A neutral vacancy on the Ti sublattice in rhombohedral Hf2RhTi3 (#166) (24-atom supercell, referenced to the pure elements) was studied in DFT (r2SCAN) (remark: doubtful: it includes the strain energy of another functional's geometry), where its formation energy equals 2.3 eV.

Within PBEsol+DMFT, Mn substituting for Al (site 2 of 3) in monoclinic Al3Ga4N7 (#8) (11.1% Mn doping) is found to have a largest lasting moment of a d shell in the paramagnet of 3.823 μB and a largest instantaneous moment of a d shell of 3.931 μB.

tetragonal Ba2OSnSr (#123) was studied in AM05, where its shear modulus (Hill average) equals 29.74 GPa, its Young's modulus (Hill average) equals 72.21 GPa, its highest zone-centre vibration of the computed cell equals 207.6 cm⁻¹, its Poisson's ratio (Hill average) equals 0.214, its longitudinal speed of sound in a polycrystal equals 3.876 km/s and its transverse speed of sound in a polycrystal equals 2.338 km/s.

A neutral Zn interstitial in cubic PoZn (#216) (32-atom supercell) was studied in DFT (r2SCAN), where its theoretical gap between filled and empty levels equals 0.000 eV.

Within PET-OMat-S (machine-learned potential), orthorhombic AlCo3Ga3Ir (#47) is found to have a transverse speed of sound in a polycrystal of 2.585 km/s and an elastic Debye temperature of 371.5 K.

AuAlTe2 (I-42d) was studied in DFT-PBEsol (remark: doubtful: the gap is so narrow that the bands may be inverted), where its hole mass (harmonic mean over directions) equals 0.073 m_e.

Si substituting for Ge (9-fold site) in orthorhombic Ge6Y5 (#65) (substituted fraction x = 1/18) was studied in DFT (r2SCAN), where its substitution energy equals 0.2 eV.

Within HSEsol, tetragonal PScTi (#129) is found to have a density of states within about 0.2 eV of the Fermi level of 0.665 states/eV per atom.

A neutral vacancy on the Si sublattice in orthorhombic Ge2Ni2Pd4Si (#38) (36-atom supercell) was studied in DFT (r2SCAN), where its density of states within about 0.4 eV of the Fermi level equals 0.390 states/eV per atom.

The (100) surface of MgAg2Cu (I4/mmm) (4.0 Å film) was studied in HSE03 (remark: doubtful), where its density of states within about 0.2 eV of the Fermi level equals 0.406 states/eV per atom.

Within DFT-PBEsol, cubic AlCoRh2 (#225) is found to have a bulk modulus of 225 GPa.

Within hybrid DFT (HSE06), a neutral vacancy on the Hf sublattice in monoclinic As6Ca3Hf2Y (#12) (36-atom supercell, referenced to the pure elements) (remark: doubtful: it includes the strain energy of another functional's geometry) is found to have a formation energy of 7.2 eV.

Ir substituting for Pt (next to 8 Pt and 4 V) in tetragonal Pt3V2 (#139) (substituted fraction x = 1/15) was studied in optB88-vdW (remark: doubtful: it includes the strain energy of another functional's geometry), where its substitution energy equals 0.2 eV.

Within MACE-MPA-0 (machine-learned potential), tetragonal CoFe3Ta4V4 (#125) is found to have an elastic constant C44 of 46.54 GPa, a highest zone-centre vibration of the computed cell of 243.1 cm⁻¹, an energy of mixing from TaVCo and TaVFe in the P4/nbm structure of 10.32 meV/atom, a Poisson's ratio (Hill average) of 0.347, a longitudinal speed of sound in a polycrystal of 4.667 km/s and a transverse speed of sound in a polycrystal of 2.260 km/s.

Within DFT (r2SCAN), Re substituting for Fe (site 1 of 2) in Fe3O4 (Amm2) (1 in 18) (remark: doubtful: the cells may differ in a second way, such as a distortion that only some of them made, so their differences needn't come from the stated change) is found to have a substitution energy of 2.2 eV.

Within hybrid DFT (HSE06), a (010)-oriented monoclinic CoGa2Mg surface (#14) (slab thickness = 10.7 Å) is found to have a theoretical band gap of 0.0 eV.